At the hybrid DFT (HSE06) level, interstitial H near the interface of Si3N4 on Si(111) (4.1 Å into the Si from interface 2, bonded to 2 Si at charge +1, bonded to 1 Si at charge -1) (remark: one site in one model; this method missed its lab check) shows a (+1/0) charge transition level above the Si VBM of 0.86 eV, an EC − Et (+1/0, Si) of 0.27 eV, a thermodynamic transition level ε(+1/0) relative to the valence band maximum of amorphous Si3N4 of 2.20 eV and a trap depth below the conduction band of amorphous Si3N4, +1/0 transition of 2.24 eV.
According to HISS, O interstitial near the Si(110) interface with SiO2 (1.2 Å into the Si from interface 2, bonded to 2 Si at charge 0, bonded to 2 Si at charge -2) (remark: one site in one model; one charge is only metastable; its rebonding leaves an atom further out short of a bond; the same calculation in HSE06 missed its lab check) has a (0/-2) charge transition level above the Si VBM of 2.84 eV.
At the TASK level, an O vacancy near the interface of HfSiO4 on Si(001) (5.6 Å into the amorphous HfSiO4 from interface 1, the upper (001) face of Si against HfSiO4, at a site bonded to 1 Hf + 1 Si) (remark: one site in one model; one charge is only metastable; the same calculation in HSE06 missed its lab check) shows a (+1/0) charge transition level above the Si VBM of -0.58 eV.
According to DFT (r2SCAN), an O vacancy near the interface of Hf0.5Zr0.5O2/SiO2 on Si(001) (2.6 Å into the amorphous SiO2 from interface 4, the lower (001) face of Si against SiO2, at a site bonded to 2 Si) (remark: one site in one model; one charge is only metastable; includes a wider rearrangement of the stack; not converged with the cell's size; the same calculation in HSE06 missed its lab check) has a (+2/+1) charge transition level above the Si VBM of 0.80 eV, a (+2/0) charge transition level above the Si VBM of -0.19 eV and a (+1/0) charge transition level above the Si VBM of -1.18 eV.
According to DFT (r2SCAN), V_N defect in the interface region of Si4O5N2 on Si(001) (1.7 Å into the amorphous Si4O5N2 from interface 1, at a site bonded to 3 Si) (remark: one site in one model; the carrier is trapped on other atoms nearby; its rebonding leaves an atom further out short of a bond; not converged with the cell's size; the same calculation in HSE06 missed its lab check) has a (0/-1) charge transition level above the Si VBM of 0.57 eV.
At the TASK level, interstitial O near the interface of HfO2 on Si(001) (0.6 Å into the Si from interface 2, the lower (001) face of Si against HfO2, bonded to 2 Si at charge 0, bonded to 1 Hf + 1 Si at charge -2) (remark: one site in one model; one charge is only metastable; includes a wider rearrangement of the stack; its rebonding leaves an atom further out short of a bond; the defect moves or rebonds away from this site; its depth differs with its charge; the same calculation in HSE06 missed its lab check) shows a (0/-1) charge transition level above the Si VBM of 1.77 eV.
According to DFT (r2SCAN), interstitial H near the interface of Si2N2O on Si(001) (5.6 Å into the Si from interface 1, bonded to 2 Si at charge +1, bonded to 1 Si at charge -1) (remark: one site in one model; its depth differs with its charge; the same calculation in HSE06 missed its lab check) has a (+1/-1) charge transition level above the Si VBM of 0.57 eV.
At the TASK level, V_O defect in the interface region of Al2O3 on Si(001) (0.5 Å into the amorphous Al2O3 from interface 2, the lower (001) face of Si against Al2O3, at a site bonded to 1 Al + 1 Si) (remark: one site in one model; one charge is only metastable; includes a wider rearrangement of the stack; the same calculation in HSE06 missed its lab check) shows a (+1/0) charge transition level above the Si VBM of -1.45 eV.